Calculated properties

Sr2Pt2Cd (Immm) by DFT-r2SCAN => bulk resistivity at room temperature 14.6 μΩ cm